crystal, space group, system, method, remark, result
magnesium zinc oxide Mg2Zn5O7, "Imm2, no. 44", "neutral Zn-site vacancy (V(Zn)) (site 1 of 3), 28-atom cell", DFT (r2SCAN), -, mean radial shift ⟨Δr⟩ of the defect's first neighbours (negative if inward) 0.197 Å; maximum displacement of a host atom from its unrelaxed position 0.231 Å
aluminum bismuth oxide (AlBiO4), Cmmm, "neutral Al-on-Bi antisite, supercell size: 24 atoms", DFT (r2SCAN), -, net spin magnetisation per cell 1.969 Bohr magnetons; largest local spin magnetic moment μ_spin 0.725 Bohr magnetons
Rb2GeAs2, "Ibam, no. 72", "neutral interstitial Rb (Rb(i)), 30-atom cell", DFT (r2SCAN), -, maximum displacement of a host atom from its unrelaxed position 0.576 Å
YSc2Cu, Cmcm, "(110) surface, 12.7 Å film", r2SCAN+rVV10, -, work function φ 3.42 eV
cerium cobalt germanide CeCoGe, "P4/nmm, no. 129", "(100)-oriented surface, 4.1 Å film", DFT-PBEsol, doubtful, magnetic moment per atom 0.12 Bohr magnetons per atom
HfNiSi, R-3m, -, MACE-MPA-0 (machine-learned potential), -, volume per atom 16.2 Å³/atom
Y-Sc-Au-Ag compound YScAuAg, "F-43m, no. 216", "(110)-oriented surface, 4.9 Å film", hybrid DFT (HSE06), -, calculated VBM–CBM gap 0.00 eV
Ru-Pt-Al compound Ru3Pt5Al8, "Pm-3m, no. 221", -, DFT (LDA), -, n(193 nm) 2.556; extinction coefficient k at 193 nm 1.933
barium manganese phosphide BaMnP, "P4/nmm, no. 129", "(100)-oriented surface, 7.5 Å film", hybrid DFT (HSE06), -, magnetic moment per atom 0.93 Bohr magnetons per atom
Co-Pd-Ni compound Co3Pd4Ni, "P-6m2, no. 187", -, EAM (force field), -, bulk elastic modulus 175 GPa
Ti-Ni-Ga compound TiNi2Ga, "P4/mmm, no. 123", "neutral Ti-site vacancy (V(Ti)), 32-atom cell, from the pure elements", DFT-PBEsol, -, E_f 2.58 eV
Nb-Pd-Zn compound NbPd14Zn, "P4/mmm, no. 123", "neutral Pd-site vacancy (V(Pd)) (site 3 of 5), 32-atom cell, from the pure elements", DFT (r2SCAN), -, E_f 1.55 eV